{"compound": "Ba2HfSe4(100)", "space_group": "I4/mmm, tetragonal", "system": "12.8 Å film", "method": "DFT (PBEsol)", "electron affinity [eV]": 3.78}
{"compound": "BaIrGaO6(11-20)", "space_group": "P312, trigonal", "system": "7.8 Å film", "method": "DFT-LDA", "electron affinity [eV]": 5.77}
{"compound": "Mo2SSe2Te", "space_group": "Cm, monoclinic", "system": "2D sheet, 3 layers", "method": "HSE06+D3", "remark": "doubtful", "electron affinity [eV]": 3.41}
{"compound": "SrAg2SeTe(11-20)", "space_group": "P3m1, trigonal", "system": "9.0 Å film", "method": "r2SCAN meta-GGA", "electron affinity [eV]": 3.15}
{"compound": "sodium peroxide(010)", "space_group": "Immm, orthorhombic", "system": "12.1 Å film", "method": "vdW-DF-C09", "electron affinity [eV]": 2.31}
{"compound": "potassium azide(10-10)", "space_group": "R-3m, rhombohedral", "system": "10.7 Å film", "method": "mBEEF", "electron affinity [eV]": 1.88}
{"compound": "zinc-blende aluminum arsenide(110)", "system": "12.1 Å film", "method": "DFT (PBEsol)", "electron affinity [eV]": 4.45, "experiment": "AlAs (F-43m): electron affinity = 3.5 eV (300 K)"}
{"compound": "CdHg4STe4(100)", "space_group": "Imm2, orthorhombic", "system": "6.8 Å film", "method": "r2SCAN meta-GGA", "electron affinity [eV]": 4.08}